With rev-vdW-DF2, we obtain for boron nitride (space group P-6m2) (-4.5% uniaxial deformation along [1-100], cell otherwise fixed) a lowest zone-centre optic mode frequency (negative when imaginary) of 44.30 1/cm. With PET-OMat-S (machine-learned potential), we obtain for MgW2Si2 (space group P4/mbm) a lowest zone-centre optic mode frequency (negative when imaginary) of 110.2 1/cm. Calculations on TaAg3S3Te (space group R3m) with PBEsol yield a lowest zone-centre optic mode frequency (negative when imaginary) of 45.00 1/cm, a ⟨ε∞⟩ of 5.737, a direction-averaged lattice contribution to the thermal conductivity at 300 K of 2.780 W/mK, a phonon thermal conductivity κph in the plane normal to c at 300 K of 2.857 W/mK, a lattice thermal conductivity in the c direction at 300 K of 2.628 W/mK and a mean phonon thermal conductivity κph at 300 K, excluding phonon-isotope scattering of 2.792 W/mK. Calculations on Bi3AuFe (space group P21/m) with r²SCAN yield a lowest zone-centre optic mode frequency (negative when imaginary) of 30.03 1/cm. Calculations on SnAg2MgS4 (space group P-42m) with r²SCAN yield a lowest zone-centre optic mode frequency (negative when imaginary) of 30.18 1/cm. Calculations on MgTe (space group R3m) with r²SCAN yield a lowest zone-centre optic mode frequency (negative when imaginary) of 37.50 1/cm, a direction-averaged lattice contribution to the thermal conductivity at 300 K of 14.25 W/mK, a phonon thermal conductivity κph in the plane normal to c at 300 K of 14.29 W/mK, a lattice thermal conductivity in the c direction at 300 K of 14.17 W/mK and a mean phonon thermal conductivity κph at 300 K, excluding phonon-isotope scattering of 15.06 W/mK. Calculations on SrCuIn2Sn (space group I4mm) with SevenNet-0 (machine-learned potential) yield a lowest zone-centre optic mode frequency (negative when imaginary) of 36.21 1/cm. Calculations on zinc telluride (space group P6422) (strained +6.75% in shear between [0001] and [1-100]) with PET-OMAD-S (machine-learned potential) yield a lowest zone-centre optic mode frequency (negative when imaginary) of 44.72 1/cm. Calculations on Al4HfSc (space group F-43m) with vdW-DF-cx yield a lowest zone-centre optic mode frequency (negative when imaginary) of 145.8 1/cm. With r²SCAN, we obtain for GeZr3O8 (space group I-42m) a lowest zone-centre optic mode frequency (negative when imaginary) of 133.5 1/cm, a direction-averaged lattice contribution to the thermal conductivity at 300 K of 4.778 W/mK, a phonon thermal conductivity κph in the plane normal to c at 300 K of 4.993 W/mK and a mean phonon thermal conductivity κph at 300 K, excluding phonon-isotope scattering of 4.808 W/mK. With PET-OMat-S (machine-learned potential), we obtain for Li3Ti2Hf (space group P4/mmm) a lowest zone-centre optic mode frequency (negative when imaginary) of 86.40 1/cm. Calculations on ZnCuMn3Hf (space group R3m) with r²SCAN yield a lowest zone-centre optic mode frequency (negative when imaginary) of 124.0 1/cm.